| Crystal | Symmetry | System | Functional | Remark | Result |
|---|---|---|---|---|---|
| hydroxylated α-Al2O3(0001), with 15.3 bridging OH per nm² | - | reaction O-AlMe(OiPr)* → O-AlMe(OH)* + MeCH=CH2 (alkene elimination; following O-H* + AlMe2(OiPr) → O-AlMe(OiPr)* + CH4; the grafted Al is bonded to one O and one OH of the surface), 1.37 nm² cell | r2SCAN+rVV10 | - | zero-point vibrational energy correction to the barrier height -0.08 eV; zero-point vibrational energy (ZPVE) correction to the reaction energy for forming the separated products -0.13 eV |
| clean Ru(0001) | - | tricarbonyl(trimethylenemethane)ruthenium adsorbed on a full inhibitor layer of 2,2,6,6-tetramethyl-3,5-heptanedione (enol) (bound by Hthd → C11H19O2* + ½ H2; 1.9 per nm²), less one molecule per cell,, 1.57 nm² supercell | transition-state theory on rev-vdW-DF2//r2SCAN+rVV10 | not checked against measurements; with estimated vibrations | Arrhenius parameter Ea of molecular desorption at 250 °C 1.01 eV; log10(k_des/s⁻¹) for molecular desorption at 150 °C 6.2; log10(k_des/s⁻¹) for molecular desorption at 250 °C 8.5; log10(k_des/s⁻¹) for molecular desorption at 350 °C 10.0 |
| monoclinic ZrO2 | P21/c, no. 14 | S at the O position, 3-fold Zr-coordinated O site, mean distance 2.09 Å, total magnetic moment 0 μB for q = +4 and 1 μB for q = +3 | DD-r2SCAN | it has rearranged away from the named sites; one charge is never the lowest (negative U); a lower electronic state was found; such values missed their lab check | E_rel (q = +4, from the q = +3 geometry) 2.81 eV; E_rel (q = +3, from the q = +4 geometry) 1.79 eV |
| w-Al0.67Sc0.33N(0001) capacitor (V(001) electrodes, shorted, V = 0) | - | 8 cation planes thick, ordered alloy with zigzag chains of the rarer cation, bcc V strained to fit the film, single domain | r2SCAN+rVV10 | not checked against measurements; the electrode is strained by up to 5.4%; an interface reacted | out-of-plane strain at the film centre with respect to bulk constrained to the same in-plane lattice -0.2 % |